Computed values

Compound & Symmetry & Case & Theory & Remark & Calculated smallest direct gap [eV] & lab value \\
\hline
trigonal IrLi$_{2}$NaH$_{6}$ & P$\bar{3}$m1 & - & r²SCAN & - & 3.721 & - \\
trigonal Sb$_{7}$AlN$_{4}$P$_{4}$ & P3m1 & - & HSE06 & doubtful: the smearing may have much effect on the result & 0.465 & - \\
orthorhombic BaCu$_{2}$SnS$_{4}$ (copper barium tin sulfide) & I222 & P = 2 GPa & HSE06 & - & 1.979 & BaCu2SnS4 (P31) at ambient pressure: band gap = 2.05 eV \\
tetragonal TiZrCa$_{2}$N$_{4}$ & P4mm & - & HSE06 & - & 2.145 & - \\
rhombohedral Al$_{5}$In$_{2}$As$_{6}$P & R3m & - & GGA-PBEsol & - & 0.937 & - \\
GeP2O6F2 & P-3 & on the lattice of TiP2O6F2 & HSE06+D3(BJ) & - & 6.770 & - \\
rhombohedral InScS$_{2}$ & R3m & P = 2 GPa & optB86b-vdW & doubtful: the gap is so narrow that the bands may be crossed or inverted & 1.433 & - \\
monoclinic Si$_{2}$HCl$_{5}$ & P2$_{1}$/c & - & MS-PBEl & - & 5.514 & - \\
Ag3NbS3Se & R3m & - & mTASK & - & 2.342 & - \\
trigonal Zn$_{2}$Cu$_{2}$Ca$_{3}$P$_{4}$ & P$\bar{3}$m1 & - & r2SCAN0 & doubtful & 2.057 & - \\
rhombohedral As$_{2}$O$_{3}$ (diarsenic trioxide) & R3m & -3% strain applied along the [1$\bar{1}$00] axis & LDA & doubtful: it relaxed to a cell whose proportions differ from the given one's by over 8% & 2.357 & unstrained As2O3 (monoclinic, P21/c): band gap = 4.0 eV \\
monoclinic Cs$_{2}$Ge$_{2}$Se$_{5}$ & P2$_{1}$/c & - & GGA-PBEsol & - & 1.905 & - \\